Calculations on PtTiBa₂O₆ (space group Fm3̄m) with r2SCAN-L yield a volume of 13.0 Å³/atom.

With MACE-MPA-0 (machine-learned potential), we obtain for HgNa₂SiTe₄ (space group I4̄2m) a bulk modulus of 22 GPa.

Calculations on Al₅N₂P₂As (space group Imm2) with DFT (PBEsol) yield a mean electron mass of 0.38 m_e.

Calculations on TlSrKCl₆ (space group P312) with DFT (PBEsol) yield a volume of 32.5 Å³/atom.

With DFT (PBEsol), we obtain for chalcopyrite AlAgSe₂ (at p = 1 GPa) (remark: without LO-TO splitting) a top optical phonon of 359 cm-1.

Calculations on BiSb3Se6 (space group Cm) with r2SCAN+D3(BJ) yield a hole mass (harmonic mean over directions) of 0.456 m_e, a shear modulus (Hill average) of 15.40 GPa, a Young's modulus (Hill average) of 39.34 GPa and a Poisson's ratio (Hill average) of 0.277.

With HISS, we obtain for Ta2Pd3Ru3Si4 (space group I4/mmm) a volume of 13.7 Å³/atom.

With DFT (PBEsol), we obtain for SnSr₂Te₃ (space group C2/m) a highest zone-centre vibration of the computed cell of 152.0 cm⁻¹.

Calculations on V₂AlGa₃Fe₆ (space group Immm) with r2SCAN meta-GGA (remark: doubtful) yield a volume of 12.1 Å³/atom.

Calculations on davemaoite (CaSiO₃) (space group Pm3̄m) with DFT-LDA yield a static permittivity of 20.6. In the lab, CaSiO3 (pseudo-wollastonite (α)) shows a static permittivity of 6.82 (ceramic, microwave frequency).

Calculations on ScSb₂S₄Br (space group C2/m) with HSEsol yield a computed band gap of 1.87 eV.

With rVV10, we obtain for BiSb₃S₄Te₂ (space group Pm) a density of 5.529 g/cm³, a mean distance to the nearest neighbour of 2.740 Å, a lattice constant a of 7.241 Å, a lattice constant b of 4.133 Å, a lattice constant c of 9.894 Å and a β of the conventional cell of 103.8 °.